vdW-DF gives Cd$_2$HgS$_2$Se in Imm2 a formation energy per atom of -0.62 eV/atom.

HSE06 hybrid DFT predicts that AuIn$_2$BiSe$_2$ in I$\bar{4}$m2 has a calculated electronic band gap of 0.00 eV.

DFT-LDA gives rhodochrosite (MnCO3) (-1% uniaxial deformation along [0001]) a calculated electronic band gap of 1.96 eV.

DFT (PBEsol) gives AlTeS in P2$_1$/c (strained +1.5% in shear between [010] and [001]) (remark: doubtful) a density of states within about 0.4 eV of the Fermi energy of 0.212 states/eV per atom.